* PbGe2Br6, neutral Br vacancy (next to 2 Ge and 1 Pb) in a sheet, 27-atom cell: HISS (remark: doubtful) net spin moment of the cell 1 μB
* CsLiMnTe<sub>2</sub> (I-4m2, No. 119), neutral Mn self-interstitial (Mn<sub>i</sub>), 45-atom supercell: TASK (remark: not the ground state) net spin moment of the cell 48 μB, largest spin moment on one atom 4.526 μB
* CdS<sub>3</sub>SeZn<sub>3</sub> (Pmm2, No. 25), neutral Zn vacancy (V<sub>Zn</sub>) (site 3 of 3), 32-atom supercell: PBEsol (remark: doubtful: the moment doesn't fit the electron count, so bands are partly filled on this k-mesh) net spin moment of the cell 0.786 μB, largest spin moment on one atom 0.097 μB
* CsInF3 (R-3), neutral F vacancy, 30-atom cell: r²SCAN+D3(BJ)-ATM net spin moment of the cell 1 μB, largest spin moment on one atom 0.141 μB
* 1T-Se<sub>2</sub>Sn, vanadium-for-Sn substitution, V doping level: 11.1%: rev-vdW-DF2 (remark: doubtful: the moment doesn't fit the electron count, so bands are partly filled on this k-mesh) net spin moment of the cell 1.19 μB, largest spin moment on one atom 1.245 μB
* Chevrel-phase EuMo<sub>6</sub>Se<sub>8</sub>, neutral Se vacancy (V<sub>Se</sub>) (3-fold site), 30-atom supercell: HSE03 net spin moment of the cell 14.14 μB, largest spin moment on one atom 6.939 μB
* SSe<sub>7</sub>Zn<sub>8</sub> (P1, No. 1), neutral Zn vacancy (V<sub>Zn</sub>) (site 4 of 6), 32-atom supercell: PBEsol (remark: doubtful) net spin moment of the cell 0.446 μB, largest spin moment on one atom 0.077 μB
* AsAuS<sub>4</sub> (P-1, No. 2), neutral Au vacancy (V<sub>Au</sub>) (site 1 of 2), 36-atom supercell: LDA net spin moment of the cell 0.999 μB, largest spin moment on one atom 0.207 μB
* CoGeHf (P-62c, No. 190), Mn-for-Co substitution (Mn<sub>Co</sub>) (next to 6 Ge and 3 Hf), 1/12 substitution: LDA (remark: doubtful) net spin moment of the cell 1.056 μB
* C<sub>3</sub>N (Cmmm, No. 65), neutral C vacancy (V<sub>C</sub>) (site 1 of 2), 32-atom supercell: rev-vdW-DF2 (remark: doubtful: the moment doesn't fit the electron count, so bands are partly filled on this k-mesh) net spin moment of the cell 1.548 μB, largest spin moment on one atom 0.390 μB
* Ba6Ni5O15 (R32), Ge substituting for Ni (site 3 of 3), 1 in 5: BLYP net spin moment of the cell 2 μB, largest spin moment on one atom 1.492 μB
* WNiAl2 (Fm-3m), Mn substituting for Ni, 12.5% Mn: r2SCAN (remark: doubtful) net spin moment of the cell 7.348 μB
* MgCrF6 (P312), neutral F vacancy, 24-atom cell: r2SCAN net spin moment of the cell 7 μB, largest spin moment on one atom 2.181 μB
* ilmenite-type GeO<sub>3</sub>Zn (R-3, No. 148), Co-for-Zn substitution (Co<sub>Zn</sub>), 1/8 substitution: PBEsol net spin moment of the cell 3 μB, largest spin moment on one atom 2.504 μB
* La<sub>2</sub>O<sub>7</sub>Sn<sub>2</sub> (Fd-3m, No. 227), Sr-for-La substitution (Sr<sub>La</sub>), 1/8 substitution: PBEsol (remark: doubtful: the moment doesn't fit the electron count, so bands are partly filled on this k-mesh) net spin moment of the cell 0.664 μB, largest spin moment on one atom 0.062 μB
* CoO<sub>4</sub>U (Imma, No. 74), Cr-for-Co substitution (Cr<sub>Co</sub>), 1/4 substitution: PBEsol net spin moment of the cell 11 μB
* Mg3MnN3 (P3), neutral Mg-on-Mn antisite, 42-atom cell: WC net spin moment of the cell 1 μB, largest spin moment on one atom 1.781 μB
* GaAlAsSb (P3m1), neutral Al-on-As antisite, 36-atom cell: PBEsol (remark: doubtful: the moment doesn't fit the electron count, so bands are partly filled on this k-mesh) net spin moment of the cell 0.748 μB, largest spin moment on one atom 0.052 μB
* Cs<sub>2</sub>I<sub>6</sub>Po (Fm-3m, No. 225), Bi-for-Po substitution (Bi<sub>Po</sub>), 1/4 substitution: r2SCAN net spin moment of the cell 0.997 μB, largest spin moment on one atom 0.072 μB
* PtS<sub>6</sub>SnZr (Cm, No. 8), neutral Zr vacancy (V<sub>Zr</sub>), 36-atom supercell: r²SCAN+rVV10 net spin moment of the cell 0.000 μB
* 1T-HfS<sub>2</sub> (P-3m1, No. 164), Cr-for-Hf substitution (Cr<sub>Hf</sub>), 1/9 substitution: LDA (remark: doubtful: the moment doesn't fit the electron count, so bands are partly filled on this k-mesh) net spin moment of the cell 2.47 μB, largest spin moment on one atom 2.356 μB
* half-Heusler GePtTi (F-43m, No. 216), Br-for-Ge substitution (Br<sub>Ge</sub>), 1/8 substitution: r2SCAN (remark: doubtful: the moment doesn't fit the electron count, so bands are partly filled on this k-mesh) net spin moment of the cell 0.751 μB, largest spin moment on one atom 0.091 μB
* KTl (P63/mmc), Au substituting for Tl (site 1 of 2), 1 in 16: r2SCAN (remark: doubtful) net spin moment of the cell 2 μB
* Al<sub>6</sub>N<sub>5</sub>P (P31m, No. 157), C-for-P substitution (C<sub>P</sub>), 1/6 substitution: GAM net spin moment of the cell 0.999 μB, largest spin moment on one atom 0.263 μB
* orthorhombic LiO<sub>5</sub>PV, Mg-for-Li substitution (Mg<sub>Li</sub>), 1/4 substitution: r2SCAN net spin moment of the cell 5 μB, largest spin moment on one atom 1.298 μB
* Sr2NH (R-3m), neutral Cu interstitial, 28-atom cell: PBEsol net spin moment of the cell 1 μB, largest spin moment on one atom 0.124 μB
* MgMoN2 (P63/mmc), Gd substituting for Mo, 1 in 8: PBEsol (remark: doubtful) net spin moment of the cell 7.44 μB, largest spin moment on one atom 6.765 μB
* Rb2NaMnF6 (I4/mmm), Ni substituting for Mn, 1 in 4: DD-RSH-CAM net spin moment of the cell 13 μB, largest spin moment on one atom 3.562 μB
* zinc-blende ZnS (F-43m), Co substituting for Zn, 1 in 27: HLE16 net spin moment of the cell 2.999 μB, largest spin moment on one atom 2.339 μB
* S<sub>2</sub>Sn (Fd-3m, No. 227), Mo-for-Sn substitution (Mo<sub>Sn</sub>), 1/16 substitution: PBEsol+SOC net spin moment of the cell 1.998 μB, largest spin moment on one atom 1.363 μB, largest orbital moment on one atom, in size 0.029 μB
* KRhO2 (R-3m), Pt substituting for Rh, 1 in 7: PBEsol+SOC net spin moment of the cell 0.980 μB, largest spin moment on one atom 0.442 μB, largest orbital moment on one atom, in size 0.026 μB
* GaKSe<sub>2</sub> (C2/c, No. 15), As-for-Se substitution (As<sub>Se</sub>), 1/16 substitution: PBEsol net spin moment of the cell 1 μB, largest spin moment on one atom 0.373 μB